- F1 O3 Rb1 W1 [Cm]: HSE calculated E_gap 2.81 eV
- Br3 Li1 Ra1 [Pm-3m]: DD-r2SCANH with spin-orbit coupling calculated E_gap 5.91 eV
- cesium triborate [P4_12_12]: DD-r2SCANH with spin-orbit coupling calculated E_gap 8.65 eV; vs expt.: CsB3O5 (P212121): optical gap = 7.42 eV (absorption edge)
- strontium dialuminate [C2/c]: r2SCAN+rVV10 calculated E_gap 4.42 eV; vs expt.: SrAl4O7 (C2/c): optical gap = 5.11 eV (powder, doped with 15% Dy3+, combustion synthesis, UV absorption)
- Ga1 Ge1 Pt1 [F-43m]: GGA-PBE calculated E_gap 0.00 eV
- B1 F3 Hg2 O1 [P2_1/m]: HSE calculated E_gap 3.94 eV
- As2 Ba1 Ga2 [P2_1/c]: HSE calculated E_gap 1.68 eV
- Sn1 Ti2 [P2_1/m]: r²SCAN calculated E_gap 0.00 eV
- selenium disulfide [R-3m]: DD-r2SCANH with spin-orbit coupling calculated E_gap 0.93 eV
- LuTeCl [Cmcm]: HSE06+D3 calculated E_gap 1.57 eV
- Al1 B2 Ti2 [P6_3/mmc]: r2SCAN+rVV10 calculated E_gap 0.00 eV
- K1 O2 Sb1 [C2/c]: rev-vdW-DF2 calculated E_gap 1.85 eV
- HgCd(SeCN)4 [I-4]: HSE calculated E_gap 3.25 eV
- Be1 Br3 Li1 [C2/c]: r2SCAN+rVV10 calculated E_gap 5.44 eV
- Ag2GaSe2Br [I-4m2]: HSE calculated E_gap 1.13 eV
- TlTeO2F [Cm]: HSE calculated E_gap 3.16 eV
- CeTi2O6 [C2/m]: HSE calculated E_gap 3.80 eV; vs expt.: band gap = 2.7 eV
- Ba1 N4 Sr1 Th2 [R-3m]: r2SCAN+rVV10 calculated E_gap 0.51 eV
- O6 Pb2 Sn1 Ti1 [I4mm]: HSE calculated E_gap 3.55 eV
- Cs2 S3 Ti1 [Cmcm]: GW (G0W0 from r2SCAN) calculated E_gap 2.68 eV
- TiWO2F6 [Amm2]: r2SCAN+rVV10 calculated E_gap 3.17 eV
- N2 Se1 Th2 [P6_3/mmc]: HSE calculated E_gap 2.32 eV
- sulvanite-type copper tantalum telluride: HSE calculated E_gap 1.79 eV
- Br4 Ca1 Pb1 [P2_12_12]: HSE calculated E_gap 4.21 eV